Simulation summary

Calculations on the (100) face of titanium palladium silicide TiPdSi2 (Pmn21, no. 31) (7.8 Å slab) with PET-MAD-S 1.6 (machine-learned potential) yield a specific surface energy of 1.42 J m⁻².

Calculations on the (100) surface of Al3N2P (Imm2) (8.4 Å film) with MACE-MPA-0+D3(BJ) (machine-learned potential) yield a specific surface energy of 1.68 J m⁻².

With DFT-PBEsol, we obtain for the (100) face of thorium platinum silicide ThPt2Si2 (P4/nmm, no. 129) (4.3 Å slab) a specific surface energy of 1.65 J m⁻².

Calculations on the (11-20) face of Ga5PAs4 (R3m, no. 160) (7.9 Å slab) with MACE-MPA-0 (machine-learned potential) yield a specific surface energy of 0.58 J m⁻².